Q: What does PBEsol give for HfGeS2 (R-3m, no. 166) (in the HfSnS2 lattice)?
A: The electronic DOS in a window of about ±0.2 eV centered on the Fermi energy is 0.434 states/eV per atom, the mean Fermi velocity ⟨v_F⟩ is 6.674 10⁵ m/s, the free-carrier plasma energy averaged over all directions is 4.954 eV, the unscreened plasma energy in the basal plane is 5.397 eV, the bare c-axis plasma frequency ω_p,c is 3.922 eV and the (ρλ)_avg over directions is 14.18 10⁻¹⁶ Ω m².

Q: What does HSE06 give for BaAlZn2Ga2 (P-3m1, no. 164)?
A: The V/N is 22.0 Å^3/atom.

Task: estimate the r2SCAN+SOC result for Sc2Ni2GeSi (P-6m2, no. 187) (remark: doubtful).
Answer: electronic DOS in a window of about ±0.2 eV centered on the Fermi energy 0.434 states/eV per atom

Task: estimate the mBJ result for Pb2SnS3 (P-3m1, no. 164).
Answer: theoretical E_g (direct) 0.564 eV

Q: What does rSCAN give for tantalum digermanide (P4/nmm, no. 129)?
A: The electronic DOS in a window of about ±0.2 eV centered on the Fermi energy is 0.347 states/eV per atom and the structural energy difference relative to the P6222 form is 70.06 meV atom⁻¹.

Task: estimate the MACE-MPA-0 (machine-learned potential) result for LiIrO2 (R-3m, no. 166).
Answer: V/N 10.1 Å^3/atom

Q: What does PBEsol give for LiAgGa2Te4 (I-4, no. 82)?
A: The directionally averaged hole effective mass (harmonic mean) is 0.247 mₑ, the arithmetic mean of the Voigt and Reuss shear moduli is 14.99 GPa, the polycrystalline Young's modulus (Hill) is 39.74 GPa, the highest zone-center phonon frequency of the computed cell is 327.1 cm^-1, the enthalpy of mixing ΔH_mix from the I-42d end members LiGaTe2 and AgGaTe2 is -0.302 meV atom⁻¹ and the polycrystalline Poisson's ratio ν (Hill average) is 0.326.

Q: What does LDA give for HfSe2 (R-3m)?
A: The V/N is 24.1 Å^3/atom.

Task: estimate the rVV10 result for Cd4S3Te (Cm).
Answer: theoretical VBM–CBM gap 0.17 eV

Q: What does PBEsol give for palmierite-type barium orthovanadate?
A: The lowest zone-center optical phonon frequency (negative if imaginary) is 29.13 cm^-1.

Task: estimate the HLE16 result for Cs4TlBr5 (I4, no. 79) (biaxially strained by +1% in the (001) plane).
Answer: direction-averaged optical dielectric constant 2.235, directionally averaged long-wavelength refractive index 1.495 and n_e − n_o 0.002

Q: What does r2SCAN give for Ba2SrO3 (Immm) (remark: without LO-TO splitting)?
A: The highest optical phonon frequency at Γ is 329 cm^-1.